Calculated properties

Formula  Space group  System  experiment  Theory  Remark  Valence band maximum below the vacuum level [eV]
ordered AlP0.5As0.5 (11-20)  R3m  t_film = 11.8 Å  -  rev-vdW-DF2  -  5.7
gallium aluminum arsenide (Ga2AlAs3)  P3m1  (11-20) face, t_film = 10.1 Å  -  DFT-PBEsol  -  5.1
orthorhombic Bi2Se3  Pnma  sheet, 2 layers  -  optB88-vdW  -  5.5
reidite (zirconium(IV) silicate)  -  (001) face, t_film = 7.8 Å  -  DFT-PBEsol  -  7.5
beta-indium(II) selenide  -  isolated sheet, layer count 2  -  HSE06@PBE  -  6.0
Cd2P3I (001)  C2/c  t_film = 11.1 Å  -  DFT-r2SCAN  doubtful: a missing or small moment may come from starting with too little spin, or none  5.1
hafnium zirconium selenide (Hf2ZrSe6)  R-3  isolated sheet, layer count 2  -  r2SCAN+D3(BJ)-ATM  -  5.9
ZrSSe  P3m1  isolated sheet, layer count 5  -  HSE06@PBE  doubtful  6.2
chalcostibite-type copper antimony diselenide (010)  -  t_film = 4.0 Å  CuSbSe2 (Pnma): ionisation energy = 4.88 eV (hydrazine solution-processed film)  DFT-PBEsol  -  4.6
PtPdSe2S2 (001)  P21/c  t_film = 11.2 Å  -  DFT-PBE  -  5.0
Na3HF2 (100)  C2/m  t_film = 15.1 Å  -  DFT-PBEsol  -  4.5
tin(II) oxide  Pmn21  isolated sheet, layer count 4  SnO (P4/nmm): ionisation energy = 4.65 eV (film, p-type, measured in air, photoelectron spectroscopy in air)  PBE+D3(BJ)  -  4.9
BN  P-6m2  sheet, 4 layers  -  revPBE  doubtful  5.8
ordered SbOBr0.5I0.5  P4mm  isolated sheet, layer count 2  -  RPBE+D3  doubtful  6.8
Cd2Zn3Se4Te  Imm2  (100) surface, 8.5 Å film  -  LAK  -  5.8
WMoSe4  C2/m  sheet, 1 layer  -  optB88-vdW  -  5.4
dicopper sulfate  Fddd  isolated sheet, 1L  -  vdW-DF2  -  6.0
ordered AlP0.6As0.4 (11-20)  R3m  t_film = 5.9 Å  -  DFT-HSE06  doubtful: the step to a band edge, which was taken from another method's bands, may not hold here  5.9
ordered BiSbSe0.5STe1.5  -  isolated sheet  -  DFT-HSE06  -  5.7
beta-trisilicon tetranitride (0001)  P63/m  t_film = 7.3 Å  -  DFT-PBEsol  -  5.8
Ga3P2As (100)  I-4m2  t_film = 7.7 Å  -  HSE06@PBE  -  5.6
alpha-CsCl  Pm-3m  (110) surface, 5.8 Å film  CsCl (Pm-3m): ionisation energy = 7.71 eV (photoelectric threshold)  DFT (LDA)  -  5.6
SrCaSbI (110)  P4/mmm  t_film = 9.9 Å  -  PBE+D3(BJ)  -  3.5
orthorhombic zinc germanium dinitride (100)  Pna21  t_film = 11.0 Å  -  optB88-vdW  -  5.8